The (010) face of tantalum pentoxide [Cmmm] (film thickness 6.5 Å) was studied in DFT-PBEsol, where its specific surface energy equals 0.8 J m-2.

Within DFT-PBEsol, the (112̄0) face of Si₂CGe [P6₃mc] (film thickness 6.9 Å) is found to have a specific surface energy of 0.4 J m-2.

The (100) face of GaAl₃ [P2₁/m] (film thickness 19.9 Å) was studied in PBEsol+D3(BJ) (remark: doubtful: it includes the strain energy of another functional's geometry), where its specific surface energy equals 1.3 J m-2.

Within DFT-PBEsol, the (100) face of cassiterite (tin dioxide) (film thickness 7.2 Å) is found to have a specific surface energy of 1.3 J m-2.

The (112̄0) face of Pb₃SSeTe [P3m1] (film thickness 8.6 Å) was studied in MACE-MPA-0 (machine-learned potential), where its specific surface energy equals 0.2 J m-2.

Within DFT-PBE, the (010) face of tin monosulfide [Pnma] (film thickness 8.0 Å) (remark: doubtful: it includes the strain energy of another functional's geometry) is found to have a specific surface energy of 0.3 J m-2.

The (112̄0) face of HfWN₂ [P6̄m2] (film thickness 7.3 Å) was studied in DFT-PBEsol, where its specific surface energy equals 2.7 J m-2.

Within revPBE, the (110) face of β-cobalt aluminide (film thickness 12.0 Å) (remark: doubtful: it includes the strain energy of another functional's geometry) is found to have a specific surface energy of 2.0 J m-2.